[B3LYP-D4/C-PCM] first transition state in the aqueous cleavage of the Si-Sb bond of Si(OH)3-SbH2 (a cluster model of antimony-doped silicon) by F⁻, 3 further explicit waters, etchant at 1 mol/L, associative path; at this point: Si-F forms: Si–Sb_LG distance (LG: leaving group) = 2.596 Å, absolute value of the imaginary frequency = 133 cm-1, d(Si–F) of the forming bond = 2.185 Å, attack angle relative to the bond to the leaving group = 79 degrees
[B3LYP-D4/C-PCM] second intermediate in the aqueous cleavage of the Si-Sb bond of SiH2(OH)-SbH2 (a cluster model of antimony-doped silicon) by acid hydrolysis with H3O⁺, 3 further explicit waters, etchant at 1 mol/L, associative path; at this point: adduct: Si–Sb_LG distance (LG: leaving group) = 2.680 Å